isolated Na⁰–Sn⁰ atom pair, lowest electronic state found, positive if the Sn end is positive | scalar-relativistic r2SCAN | dipole moment (2 Å apart): -4.36 D | dipole moment (2.2 Å apart): -5.13 D | dipole moment (2.4 Å apart): -5.78 D
a free-standing (111) film of 5 cation layers cut from non-polar orthorhombic (Pbcn) HfO2, indexed on a 4.9 × 5.7 × 5.2 Å cell, at -1.5% biaxial strain, bare | r2SCAN+rVV10 (remark: not checked against measurements; the film left that phase as it relaxed, and what it became depends on the search) | excess energy per surface area (mean of both faces, relative to the equally strained crystal): 1.410 J/m² | energy relative to the bulk monoclinic (P21/c) phase without strain: 548.2 meV per cation | magnitude of the difference between its faces' vacuum levels: 0.00 eV